Calculated properties

H-type La2Si2O7 (P-1) (uniaxial [010] strain of +0.8%) was studied in r²SCAN, where its static dielectric constant equals 14.
BaSrSbCl (R3m) was studied in GGA-PBEsol, where its average electron effective mass equals 0.40 m0.
Cd2Pb2S2SeTe (Amm2) (on the lattice of Cd2Hg2S2SeTe) was studied in r²SCAN, where its theoretical Eg (direct) equals 0.890 eV.
Within TM, intermetallic TaHg3 (P-6m2) is found to have a V/N of 20 Å³ per atom.
Within r²SCAN+rVV10, rhombohedral Al4C3 (R-3m) (+3.38% shear strain between [0001] and [11-20]) is found to have an average electron effective mass of 0.36 m0.
mercury tantalum oxide (HgTa2O6) (P42/mnm) ((001) biaxial strain, ε = +1.5%) was studied in HSE, where its theoretical energy gap equals 4.0 eV.
Li3AsO4 (P-43n) was studied in r²SCAN, where its direction-averaged hole mass mh (harmonic mean) equals 1.771 m0.
Within GGA-PBEsol, scandium silicide (Sc5Si4) (C2/m) is found to have a V/N of 18 Å³ per atom.